First-principles data

At the DFT (LDA) level, tetragonal (P42/nmc) Hf0.5Zr0.5O2 with La on 3.12% of the cation sites and P on 3.12% of the cation sites (stress-free, one quasi-random Hf15Zr15LaPO64 cell) (remark: not checked against measurements) shows a minimum pseudocubic lattice parameter of 5.033 Å, an intermediate-length cell edge in the pseudocubic setting of 5.044 Å and a largest of the three pseudocubic cell lengths of 5.118 Å.
At the r2SCAN ΔSCF level, Ti on Mg's site next to a vacancy of Mg in MgO in Fm-3m (charge 0, atom: Ti with 6 O at 1.89 to 2.12 Å, part of the defect) (remark: such values missed their lab check, which had only other elements; less sure, as charge may have moved towards the hole) shows a Ti 2p BE shift referenced to the titanium-on-magnesium defect with charge +2 of -0.96 eV and a final-state contribution to the Ti 2p core-level shift relative to Ti on the Mg site in charge state +2 of 0.08 eV.
According to r2SCAN+rVV10, a loss peak (mostly the antisymmetric Si-H stretch of SiH2 bonded to two Ge) in the infrared difference spectrum (after less before, reacting groups only, field normal to the surface, 20 cm-1 line width) of the step SiH2* → SiH* + H* (bridging neighbouring atoms of two dimers in one row (Ge and Ge)) on otherwise clean Si(001)-2×1 (2.4 nm² cell) (remark: the product may have lower forms) has a harm. freq. of 2184 1/cm.
According to DFT-r2SCAN, cleavage through a sheet of Ge on Ru sites in the (0001) plane of Ru in P63/mmc (3.95 Ge per nm² or 1 per 4 primitive cells of the plane, neutral cell, cut between atomic planes 2.13 Å apart) (remark: this method missed its lab check; r2SCAN probably overstates the clean faces' magnetism) has a relaxed ΔW_sep per Ge atom (bulk-to-surface E_seg, negative if embrittling) of -1.55 eV and a relative change in relaxed work of separation with respect to the pure crystal of -17.1 %.